Simulation summary

According to HSE06, free-standing 2H-phase WSe2 monolayer with one Se atom replaced by CO (remark: a lower bound, as the guest's own compounds aren't counted; not checked against measurements) has a ΔHf of the neutral defect, W-rich, C referenced to graphite and O to O2 gas of 0.26 eV and a ΔHf of the neutral defect, Se-rich, C referenced to graphite and O to O2 gas of 1.23 eV.
At the rev-vdW-DF2 level, substitutional I on the S site in freestanding 2H-WS2 monolayer (remark: a lower bound, as the guest's own compounds aren't counted; not checked against measurements) shows a formation energy of the neutral defect (W-rich, I from solid I) of 1.58 eV and a formation energy of the neutral defect (S-rich, I from solid I) of 2.82 eV.
At the HSE06 level, substitutional Pd on the Mo site in freestanding 2H-MoSe2 monolayer (remark: a hybrid suits the metal reservoir poorly; a lower bound, as the guest's own compounds aren't counted; not checked against measurements) shows a formation energy in charge state 0, Mo-rich conditions, with Pd in equilibrium with fcc Pd of 4.07 eV and a formation energy in charge state 0, Se-rich conditions, with Pd in equilibrium with fcc Pd of 1.76 eV.
At the HSE06 level, Y replacing one Pd atom in isolated 1L pentagonal PdSe2 (remark: a hybrid suits the metal reservoir poorly; a lower bound, as the guest's own compounds aren't counted; not checked against measurements) shows a neutral defect formation energy under Se-rich conditions, with μ_Y referenced to hcp Y of -2.88 eV and a neutral defect formation energy under Pd-rich conditions, with μ_Y referenced to hcp Y of -1.57 eV.
At the rev-vdW-DF2 level, S_ad on free-standing ML 2H-MoS2 at 4% tensile biaxial strain (remark: not checked against measurements) shows a neutral formation energy referenced to α-S of 0.97 eV, an energy of formation when neutral, molybdenum-rich environment of 2.24 eV and an energy of formation when neutral, sulfur-rich environment of 0.97 eV.
At the rev-vdW-DF2 level, N on Te's site beside a vacancy of Te across the layer in free-standing monolayer 2H-MoTe2 (remark: not checked against measurements) shows an E_f(q = 0), N2 gas and solid Te references of 1.96 eV.
At the HSE06 level, Sb_In in free-standing monolayer InSe (remark: a lower bound, as the guest's own compounds aren't counted; not checked against measurements) shows a formation energy of the neutral defect (In-rich, Sb from solid Sb) of 2.16 eV and a formation energy of the neutral defect (Se-rich, Sb from solid Sb) of 0.87 eV.
At the r2SCAN+rVV10 level, C_S in free-standing monolayer GaS (remark: a lower bound, as the guest's own compounds aren't counted; not checked against measurements) shows an E_f (q = 0), Ga-rich, μ_C from graphite of 2.99 eV and an E_f (q = 0), S-rich, μ_C from graphite of 4.45 eV.
At the r2SCAN+rVV10 level, N-site Cu substitutional in a freestanding hexagonal BN sheet (remark: not checked against measurements) shows a formation energy when neutral (from fcc Cu and N2 gas) of 9.11 eV.
At the r2SCAN+rVV10 level, Pd replacing one S atom in isolated 1L pentagonal PdS2 (remark: not checked against measurements) shows a formation energy when neutral (from fcc Pd and α-S) of 2.14 eV, an energy of formation when neutral, sulfur-rich environment of 2.79 eV and an energy of formation when neutral, palladium-rich environment of 1.82 eV.
According to HSE06, Nb_Hf defect in a free-standing 1T-HfS2 monolayer (remark: a lower bound, as the guest's own compounds aren't counted; not checked against measurements) has a neutral dopant formation energy in Hf-rich conditions with bcc Nb as the dopant reference of 2.37 eV and a neutral dopant formation energy in S-rich conditions with bcc Nb as the dopant reference of -2.95 eV.
According to HSE06, V_S in free-standing phosphorene-like (puckered) monolayer GeS (remark: not checked against measurements) has a neutral formation energy referenced to α-S of 1.98 eV, an energy of formation when neutral, germanium-rich environment of 1.53 eV and an energy of formation when neutral, sulfur-rich environment of 1.98 eV.
According to r2SCAN+rVV10, Cl on S's site in free-standing monolayer 1T-SnS2 (remark: depends on the cell's size; not checked against measurements) has a neutral formation energy from Cl2 gas and α-S of -0.31 eV.
At the HSE06 level, Y_Se defect in a free-standing 1T-PtSe2 monolayer (remark: depends on the cell's size; the same atoms are lower as another defect; a hybrid suits the metal reservoir poorly; a lower bound, as the guest's own compounds aren't counted; not checked against measurements) shows a neutral defect formation energy under Pt-rich conditions, with μ_Y referenced to hcp Y of -1.09 eV and a neutral defect formation energy under Se-rich conditions, with μ_Y referenced to hcp Y of -0.32 eV.
At the rev-vdW-DF2 level, substitutional Se on the Ge site in a freestanding puckered GeSe monolayer (remark: the same atoms are lower as another defect; not checked against measurements) shows a formation energy when neutral (from solid Se and diamond-structure Ge) of 1.33 eV, an energy of formation when neutral, germanium-rich environment of 1.63 eV and an energy of formation when neutral, selenium-rich environment of 1.04 eV.
According to rev-vdW-DF2, Ti on an outer site of S in free-standing monolayer TiS3 (remark: not checked against measurements) has a formation energy when neutral (from hcp Ti and α-S) of -0.66 eV, an energy of formation when neutral, titanium-rich environment of -2.05 eV and an energy of formation when neutral, sulfur-rich environment of 3.50 eV.